amorphous mixed oxide of indium, gallium and zinc in the atomic proportions 3:1:2, In atom (with a share of the trapped electrons; neighbours O at 2.11, 2.17 and 2.30 Å; nearest metal In at 2.82 Å; 3.38 Å from the defect) at interstitial H (charge -1; as a hydroxyl; nearest metals Zn at 2.2 Å, In at 2.5 Å, In at 2.7 Å, Ga at 3.3 Å and Ga at 3.3 Å) by HSE06 ΔSCF on r2SCAN geometries (remark: not checked against measurements; a learned potential made the glass; the structure isn't a minimum in HSE06; it may ionize in a larger cell; metals trap two of the electrons, and in HSE06 such forms are almost never as stable as charge +1; includes a lasting rearrangement of the glass; without the cell's charged background, about 0.2 eV higher per unit of positive charge) → In 3d BE shift vs. mean In BE of the defect-free film -0.03 eV
reduced-density amorphous InGaZnO₄ (ρ = 5.53 g cm⁻³), In atom (with a share of the trapped electrons; neighbours O at 2.11, 2.17, 2.21 and 2.54 Å; nearest metal Zn at 2.73 Å; 1.75 Å from the defect) at an O vacancy holding one H (charge -1; as H on metal; the missing O was bonded to 3 In and 1 Ga; nearest metals Zn at 1.4 Å, In at 1.8 Å, In at 2.3 Å, Ga at 3.0 Å and Ga at 3.5 Å) by HSE06 ΔSCF on r2SCAN geometries (remark: not checked against measurements; a learned potential made the glass; metals trap two of the electrons, and in HSE06 such forms are almost never as stable as charge +1; includes a lasting rearrangement of the glass; without the cell's charged background, about 0.2 eV higher per unit of positive charge) → In 3d BE shift vs. mean In BE of the defect-free film -0.23 eV
amorphous mixed oxide of indium, gallium and zinc in the atomic proportions 4:2:3, In atom (with a share of the trapped electrons; neighbours O at 2.10, 2.18, 2.21 and 2.37 Å; nearest metal Ga at 3.13 Å; 1.67 Å from the defect) at an O vacancy (charge 0; the missing O was bonded to 2 In, 1 Ga and 1 Zn; nearest metals In at 1.7 Å, Zn at 1.9 Å, In at 2.5 Å, Ga at 2.6 Å and Zn at 3.5 Å) by r2SCAN ΔSCF (remark: not checked against measurements; a learned potential made the glass; it may ionize in a larger cell) → In 3d BE shift vs. mean In BE of the defect-free film -0.87 eV
a-In-Zn-O (cation ratio In:Zn = 1:1), In atom (with a share of the trapped electrons; neighbours O at 2.18, 2.23, 2.25 and 2.60 Å; nearest metal In at 3.07 Å; 1.58 Å from the defect) at an O vacancy holding one H (charge -1; as H on metal; the missing O was bonded to 2 In and 1 Zn; nearest metals In at 1.6 Å, In at 1.8 Å, Zn at 2.3 Å, In at 3.2 Å and In at 3.3 Å) by r2SCAN ΔSCF (remark: not checked against measurements; a learned potential made the glass; the structure isn't a minimum in HSE06; it may ionize in a larger cell; metals trap two of the electrons, and in HSE06 such forms are almost never as stable as charge +1; without the cell's charged background, about 0.2 eV higher per unit of positive charge) → In 3d BE shift vs. mean In BE of the defect-free film -0.26 eV
amorphous In2O3, In atom (with a share of the trapped electrons; neighbours O at 2.18, 2.19, 2.20 and 2.25 Å; nearest metal In at 3.04 Å; 2.29 Å from the defect) at interstitial H (charge -1; as a hydroxyl; nearest metals In at 2.3 Å, In at 2.6 Å, In at 2.7 Å, In at 2.8 Å and In at 3.0 Å) by r2SCAN ΔSCF (remark: not checked against measurements; a learned potential made the glass; it may ionize in a larger cell; metals trap two of the electrons, and in HSE06 such forms are almost never as stable as charge +1; includes a lasting rearrangement of the glass; without the cell's charged background, about 0.2 eV higher per unit of positive charge) → In 3d BE shift vs. mean In BE of the defect-free film 0.04 eV
amorphous mixed oxide of indium, gallium and zinc in the atomic proportions 1:3:2, metal with a share of the trapped electrons at an O vacancy holding one H (charge -1; with two electrons trapped on metals) by LAK ΔSCF on r2SCAN geometries (remark: not checked against measurements; a learned potential made the glass; without the cell's charged background, about 0.2 eV higher per unit of positive charge; some sites may ionize in a larger cell; some sites include a lasting rearrangement of the glass; most sites are probably less stable than at charge +1) → ΔE_B(In 3d) relative to the In average in the defect-free film (mean of 10 sites where the atom is In) -0.45 eV, lowest In 3d binding energy shift among 10 In sites with respect to the In average in the defect-free film -0.95 eV, In 3d core-level shift (CLS) from the mean In 3d BE of the defect-free film, maximum across the 10 sites that are In -0.16 eV, mean In 3d core-level binding-energy shift over the 3 sites bonded to 3 O (relative to the In mean in the defect-free film) -0.47 eV, mean In 3d core-level binding-energy shift over the 7 sites bonded to 4 O (relative to the In mean in the defect-free film) -0.45 eV
amorphous mixed oxide of indium, gallium and zinc in the atomic proportions 10:1:1, In atom (neighbours O at 2.11, 2.12, 2.22, 2.35 and 2.37 Å; H at 1.94 Å; nearest metal In at 3.29 Å; 1.94 Å from the defect) at an O vacancy holding one H (charge +1; as H on metal; the missing O was bonded to 3 In; nearest metals In at 1.9 Å, In at 2.2 Å, In at 2.8 Å, In at 3.3 Å and In at 3.6 Å) by r2SCAN ΔSCF (remark: not checked against measurements; a learned potential made the glass; without the cell's charged background, about 0.2 eV higher per unit of positive charge) → In 3d BE shift vs. mean In BE of the defect-free film 0.24 eV
amorphous In-Ga oxide (In:Ga = 1:1), metal with a share of the trapped electrons at an O vacancy (charge 0) by r2SCAN ΔSCF (remark: not checked against measurements; a learned potential made the glass; some sites may ionize in a larger cell; some sites aren't minima in HSE06; some sites include a lasting rearrangement of the glass) → ΔE_B(In 3d) relative to the In average in the defect-free film (mean of 17 sites where the atom is In) -0.33 eV, lowest In 3d binding energy shift among 17 In sites with respect to the In average in the defect-free film -0.82 eV, In 3d core-level shift (CLS) from the mean In 3d BE of the defect-free film, maximum across the 17 sites that are In 0.19 eV, 1σ width of the In 3d core-level shift (CLS) distribution for the 17 sites where that species is In 0.26 eV, mean In 3d core-level binding-energy shift over the 12 sites bonded to 4 O (relative to the In mean in the defect-free film) -0.31 eV, mean In 3d core-level binding-energy shift over the 3 sites bonded to 5 O (relative to the In mean in the defect-free film) -0.46 eV
amorphous HfO₂ film on amorphous InGa₃Zn₂O₈, In atom (bonded to 3 O at 2.08 to 2.16 Å and 1 N at 2.16 Å; bonded to the added N; 6.0 Å into the amorphous InGa3Zn2O8 from the interface) at an O vacancy with added N (charge -1; 6.2 Å into the amorphous InGa3Zn2O8 from the interface) in a stack by r2SCAN ΔSCF on HSE06 geometries (remark: atoms' shifts narrowly missed their lab check; one small model of the interface; includes a wider rearrangement of the stack) → In 3d chemical shift from the average binding energy in the bulk-like region of the amorphous InGa₃Zn₂O₈ in the absence of the defect -0.07 eV
amorphous mixed oxide of indium, gallium and zinc in the atomic proportions 1:1:2, metal with a share of the trapped electrons at interstitial H (charge -1; with two electrons trapped on metals) by HSE06 ΔSCF on r2SCAN geometries (remark: not checked against measurements; a learned potential made the glass; without the cell's charged background, about 0.2 eV higher per unit of positive charge; some sites may ionize in a larger cell; some sites aren't minima in HSE06; most sites include a lasting rearrangement of the glass; most sites are probably less stable than at charge +1) → ΔE_B(In 3d) relative to the In average in the defect-free film (mean of 20 sites where the atom is In) -0.50 eV, lowest In 3d binding energy shift among 20 In sites with respect to the In average in the defect-free film -1.14 eV, In 3d core-level shift (CLS) from the mean In 3d BE of the defect-free film, maximum across the 20 sites that are In 0.01 eV, mean In 3d core-level binding-energy shift over the 8 sites bonded to 3 O (relative to the In mean in the defect-free film) -0.46 eV, mean In 3d core-level binding-energy shift over the 9 sites bonded to 4 O (relative to the In mean in the defect-free film) -0.54 eV, mean In 3d core-level binding-energy shift over the 3 sites bonded to 5 O (relative to the In mean in the defect-free film) -0.50 eV